First-principles data

At the GGA-PBEsol level, Ba$_{5}$Te$_{3}$SSe (space group #8) shows a lowest ω$_{opt}$(Γ) (< 0 if imaginary) of 45.62 cm^-1.

At the MACE-MPA-0 (machine-learned potential) level, RuAl$_{2}$ (space group #70) ((100)-plane biaxial strain: +1%, cell clamped out of plane) shows a lowest ω$_{opt}$(Γ) (< 0 if imaginary) of 119.0 cm^-1.